Task: estimate the transition-state theory on ωB97M(2)//PBE0-D3(BJ) result for the gas-phase reaction BH2(OtBu) → BH2(OH) + Me2C=CH2 (remark: not checked against measurements).
Answer: log10 of the high-pressure rate constant in s⁻¹ (200 °C) -12.0, log10 of the high-pressure rate constant in s⁻¹ (300 °C) -7.4 and log10 of the high-pressure rate constant in s⁻¹ (400 °C) -4.2

Task: estimate the BEEF-vdW on rev-vdW-DF2 geometries result for an ordered monolayer of the thiol C12H10S (R-SH → RS* + H*, R = biphenyl-4-yl, H* on a surface anion) on bare m-HfO2(-111) surface (1-molecule cell, 2.29 molecules/nm²) (remark: not checked against measurements).
Answer: reaction energy per molecule (from the uncoated surface and the gas, negative if favourable) -1.76 eV

Q: What does transition-state theory on r2SCAN-D4//PBE0-D3(BJ) give for the gas-phase reaction GaH2(OtBu) → GaH + tBuOH (remark: not checked against measurements)?
A: The log10 of the high-pressure rate constant in s⁻¹ (200 °C) is -10.1, the log10 of the high-pressure rate constant in s⁻¹ (300 °C) is -5.9 and the log10 of the high-pressure rate constant in s⁻¹ (400 °C) is -3.0.

Task: estimate the PBEsol on r2SCAN geometries result for Cu diffusing by the vacancy mechanism in orthorhombic Mo2C in Pbcn, #60 (on the Mo site, paired with a V_Mo, axes a < c < b, rich limits from the pure elements or spontaneous vacancy formation, competing phases ignored) (remark: the same calculation in r2SCAN missed its lab check; diffusion in real samples may be far faster).
Answer: activation energy of diffusion with equilibrium vacancies (Mo-rich) 5.53 eV and activation energy of diffusion with equilibrium vacancies (C-rich) 5.23 eV

Task: estimate the r2SCAN result for an O atom (bonded to 1 Ga and 2 Zn; 3.73 Å from the defect) at interstitial H (charge -1; as a hydroxyl; nearest metals Ga at 2.4 Å, Ga at 2.5 Å, Zn at 2.5 Å, Zn at 3.2 Å and In at 3.4 Å) in reduced-density amorphous InGaZnO4 (ρ = 4.75 g cm⁻³) (remark: such values missed their lab check; a learned potential made the glass; metals trap two of the electrons, and in HSE06 such forms are almost never as stable as charge +1; includes a lasting rearrangement of the glass).
Answer: quadrupole coupling C_Q of ¹⁷O 5.51 MHz and field-gradient asymmetry η 0.18

Task: estimate the r2SCAN+rVV10 result for perovskite BaTiO3 with 5 Zr for Ti in 8 formula units (one quasi-random cell, stress-free, space group Amm2) (remark: not checked against measurements; functionals give different space groups).
Answer: mean bond length of Ba 2.917 Å, shortest bond of Ba 2.828 Å, effective coordination number of Ba 11.9, largest displacement of Ba from its ideal site 0.09 Å, mean bond length of Ti 1.942 Å and shortest bond of Ti 1.832 Å

Task: estimate the PBEsol result for the band of the antisymmetric C-H stretch of CH3 bonded to O (4 modes per cell) at the reacting site after the step O-H* + SiPh(OMe)3 → O-SiPh(OMe)2* + MeOH on a-SiO2 surface at a coverage of 4.1 OH/nm² (1.5 nm² per periodic cell) (remark: not checked against measurements; one small patch, and a learned potential made the glass; the product may have lower forms).
Answer: infrared intensity (per cell, field normal to the surface) 17 km/mol

Task: estimate the rev-vdW-DF2 result for CCHCHCHCC* on O-precovered Ir(111), 5.8 O nm⁻² (slab cell with a surface area of 1.03 nm²) (remark: this method missed its lab check on clean surfaces).
Answer: formation energy (against CH4(g) and H2(g)) 7.33 eV and change in adsorption energy from the clean surface (positive if weaker) 1.06 eV

Q: What does HSE06+rVV10 on r2SCAN+rVV10 geometries give for one W atom on free-standing monolayer 1H-WSe2 with a vacancy of one W and three of its Se neighbours (cut from the upper face) (remark: the same calculation in r2SCAN+rVV10 missed its lab check)?
A: The binding energy (at its deepest site, against the free atom, positive if bound) is 8.80 eV, the energy relative to the free atom (at the transition state for passing through) is -7.35 eV, the energy relative to an adatom on the pristine sheet (at its deepest site) is -7.63 eV and the energy relative to an adatom on the pristine sheet (at the transition state for passing through) is -6.18 eV.

Task: estimate the ωB97M-V//ωB97X-D3(BJ) result for gaseous SnClBr (name: bromochlorotin).
Answer: change in the cation's energy on relaxing from the neutral's geometry -0.23 eV and change in the anion's energy on relaxing from the neutral's geometry -0.22 eV

Task: estimate the HSE06-D3(BJ)//r2SCAN+rVV10 result for the reaction O-H* + HfCl4 → O-HfCl3* + HCl at a full inhibitor layer of 3-hexyne (bound by hexyne + H* → C6H11*; 2.7 per nm²) on amorphous MoO3, OH coverage 4.1 nm⁻² (native MoOx model) (in-plane cell area 1.46 nm²) (remark: not checked against measurements; from a constrained structure, not a true saddle; one patch of a glass that a learned potential made; the products lie above the transition state).
Answer: transition-state energy (relative to the separated reactants) -0.04 eV and shift of the transition-state energy by the inhibitor (inhibited less uninhibited surface, each at its best site) 0.47 eV

Q: What does r2SCAN+rVV10 give for an inhibitor layer of pentanenitrile (bound by BuCN → C5H8N* + ½ H2) on pristine Cu(111) (surface cell area 1.48 nm², 0.7 molecules nm⁻²) (remark: this layer may not form)?
A: The work function is 4.49 eV.

Task: estimate the r2SCAN result for a Ga atom (neighbours O at 1.85, 1.85 and 1.89 Å; H at 1.60 Å; nearest metal Ga at 3.03 Å; 1.6 Å from the defect) at an O vacancy holding one H (charge +1; as H on metal; the missing O was bonded to 2 In, 1 Ga and 1 Zn; nearest metals Ga at 1.9 Å, Zn at 2.5 Å, In at 2.7 Å, In at 3.1 Å and In at 3.6 Å) in amorphous In-Ga-Zn-O (In:Ga:Zn = 3:2:1) (remark: not checked against measurements; a learned potential made the glass; without the cell's charged background, about 0.2 eV higher per unit of positive charge; with the core hole its sign may differ).
Answer: initial-state Ga 1s binding-energy shift (relative to its element's mean in the defect-free film) 0.04 eV and initial-state Ga 1s binding-energy shift (relative to the same atom without the defect) 0.12 eV

Q: What does HSE06 on r2SCAN+rVV10 geometries give for O-bonded H_i⁺ at the (10-10) 180° domain wall in w-ZnO (zigzag inversion domain boundary (IDB*), charge state q = +1, one defect per 101 Å² of wall, planar wall motion) (remark: not checked against measurements; the defect partly reverses its neighbours; uncorrected for its images' field, which can attract the wall)?
A: The barrier for the wall to step through the defect (easier direction) is 1.014 eV, the barrier for the wall to step through the defect (harder direction) is 1.438 eV, the highest overall climb for the wall to pass the defect (easier direction) is 1.832 eV and the highest overall climb for the wall to pass the defect (harder direction) is 1.833 eV.

Q: What does ωB97M-V without VV10//ωB97X-D3(BJ) give for gaseous SnH3(tBu) (name: (tert-butyl)trihydridotin) (remark: not checked against measurements)?
A: The mean static electronic polarizability is 14.0 Å³.

Q: What does LDA on PBEsol geometries give for randomly placed interstitial H atoms in Co in P63/mmc (6.2 per 100 lattice sites, begun with parallel moments)?
A: The mean size of an atom's magnetic moment is 1.40 μB and the largest size of an atom's magnetic moment is 1.57 μB.

Task: estimate the HSE06 on r2SCAN geometries result for a Zn atom (bonded to 4 O; 3.83 Å from the defect) at an O vacancy holding one H (charge +1; as H on metal; the missing O was bonded to 1 Ga and 2 Zn; nearest metals Ga at 1.7 Å, Zn at 1.9 Å, Zn at 2.9 Å, Ga at 3.4 Å and Zn at 3.4 Å) in amorphous In-Ga-Zn-O (In:Ga:Zn = 1:1:4) (remark: such values missed their lab check; a learned potential made the glass).
Answer: quadrupole coupling C_Q of ⁶⁷Zn 19.0 MHz

Q: What does CCSD(T)//ωB97X-D3(BJ) give for gas-phase ZrFCl2 fragmenting into ZrFCl and atomic chlorine (remark: not checked against measurements)?
A: The bond dissociation energy at 0 K is 5.36 eV.

Q: What does ωB97M-V//ωB97X-D3(BJ) give for the gas-phase dissociative ionization e⁻ + InMe2(OPh) → InMe(OPh) + CH3⁺ + 2 e⁻ (remark: not checked against measurements)?
A: The thermochemical threshold energy at 0 K is 12.46 eV.

Task: estimate the HSE06 result for Si in an interstitial position in hexagonal MoTe2 (Δμ_i = 0 for all elements, relative to the elemental phases) (remark: a lower state may be missing; not checked against measurements).
Answer: formation energy with Fermi level in mid gap 0.78 eV, most stable charge with Fermi level in mid gap 0.00 e and formation energy with Fermi level at valence band top (charge 0) 0.78 eV

Q: What does r2SCAN give for Cu substituting for Si at the (112)[1-10] symmetric tilt grain boundary in C11b MoSi2 (4.89 solute atoms per nm²)?
A: The shortest Cu-Si distance is 2.17 Å, the shortest Cu-Mo distance is 2.52 Å, the Bader charge of the Cu solute is -0.36 e and the expansion normal to the boundary, relative to the clean one is -0.03 Å.

Q: What does LAK on r2SCAN geometries give for an O atom (bonded to 2 In and 1 Ga; 2.47 Å from the defect) at interstitial H (charge +1; as a hydroxyl; nearest metals Ga at 2.6 Å, In at 2.6 Å, In at 2.6 Å, In at 3.0 Å and Zn at 3.2 Å) in amorphous In-Ga-Zn-O (In:Ga:Zn = 3:1:1) (remark: such values missed their lab check; a learned potential made the glass)?
A: The quadrupole coupling C_Q of ¹⁷O is 3.81 MHz.

Q: What does HSE06 give for Y,Sc-codoped polar orthorhombic (Pca2_1) HfO2 with Y on 3.12% and Sc on 3.12% of the cation sites and compensating vacancies on 1.56% of the O sites (unstressed, disorder represented by a single Hf30YScO63 quasirandom cell) (remark: not checked against measurements)?
A: The Hill bulk modulus is 215 GPa and the Hill shear modulus is 110 GPa.

Task: estimate the r2SCAN+rVV10//rev-vdW-DF2 result for CpH adsorbed on W(110) (remark: the same calculation in rev-vdW-DF2 missed its lab check on binding energies).
Answer: harmonic free energy of adsorption at 10 Pa (200 °C) -1.65 eV, harmonic free energy of adsorption at 10 Pa (300 °C) -1.36 eV and harmonic free energy of adsorption at 10 Pa (400 °C) -1.09 eV